Compound  System  Method  Result
initial complex formed between AlH(CH3)2 and CH3SH in the gas phase before protolytic cleavage to Al(CH3S)(CH3)2 and H2  singlet  ωB97X-D3(BJ)  Al-H distance (bond that the reaction breaks) 1.61 Å; Al-H Mayer bond order (bond that the reaction breaks) 0.94; H-S distance (bond that the reaction breaks) 1.34 Å; H-S Mayer bond order (bond that the reaction breaks) 0.95; Al-S distance (bond that the reaction forms) 2.50 Å; Al-S Mayer bond order (bond that the reaction forms) 0.43
an intermediate of the gas-phase ligand exchange AlH(CH3)2 + Al(N(CH3)2)3 → Al(N(CH3)2)(CH3)2 + AlH(N(CH3)2)2  singlet, with both the old and the new bonds  ωB97X-D3(BJ)  Al-H distance (bond that the reaction breaks) 1.76 Å; Al-H Mayer bond order (bond that the reaction breaks) 0.45; Al-N distance (bond that the reaction breaks) 1.96 Å; Al-N Mayer bond order (bond that the reaction breaks) 0.65; Al-N distance (bond that the reaction forms) 1.95 Å; Al-N Mayer bond order (bond that the reaction forms) 0.62
gas-phase protonolysis TS for AlH(CH3)2 + (CH3)3CNH2 → Al((CH3)3CNH)(CH3)2 + H2  singlet path  ωB97X-D3(BJ)  Al-H distance (breaking bond) 1.85 Å; Al-H Mayer bond order (breaking bond) 0.44; H-N distance (breaking bond) 1.42 Å; H-N Mayer bond order (breaking bond) 0.26; Al-N distance (forming bond) 1.91 Å; Al-N Mayer bond order (forming bond) 0.75
exchange reaction AlH(CH3)Cl(g) + AlH3(g) → AlH2Cl(g) + AlH2(CH3)(g)  -  ωB97X-D3(BJ)  Al-H distance (new bond in the first product) 1.57 Å; Al-H Mayer bond order (new bond in the first product) 0.95; Hirshfeld charge on the Al in the first product 0.52 e; Al-C distance (new bond in the second product) 1.95 Å; Al-C Mayer bond order (new bond in the second product) 1.07; Hirshfeld charge on the Al in the second product 0.52 e